First-principles data

When F on O's site next to F on O's site in rutile TiO2 (space group P42/mnm) (charge 0, spin 1, about C2 symmetry, nucleus: Ti with 6 O at 1.87 to 2.03 Å, 2.87 Å from the atom with the most spin, mean of 2 alike) is calculated with r2SCAN on HSE06 geometries (remark: not checked against measurements), the e²qQ/h of ⁴⁷Ti is 22.7 MHz.